Computed values

Co-Zn-Sn compound Co<sub>2</sub>ZnSn (P4/mmm, No. 123), (110) surface, 6.4 Å film by GGA-PBEsol → density of states within about 0.2 eV of the Fermi energy 1.065 states/eV per atom
Ni-Fe compound NiFe, slab cut parallel to the (101) plane, about 8 Å thick, with Pt for the outermost Fe by GGA-PBE → magnetization M 1.08 μ_B/atom
indium antimonide InSb, slab cut parallel to the (110) plane, about 11 Å thick, with P for the outermost Sb by r2SCAN meta-GGA → ionisation energy 4.92 eV
Sb<sub>2</sub>Te<sub>3</sub> (R-3m, No. 166), two-dimensional crystal, 3 layers by revPBE+D3 → energy of cleavage 0.45 J m⁻²